Computed values

[LAK on r2SCAN geometries] amorphous indium zinc oxide with an atomic In:Zn ratio of 5:1, In atom (bonded to 6 O at 2.08 to 2.29 Å), defect-free quenched configuration #6 (remark: such values missed their lab check, which had only other elements; a learned potential made the glass): C_Q (e²qQ/h) of ¹¹⁵In = -229 MHz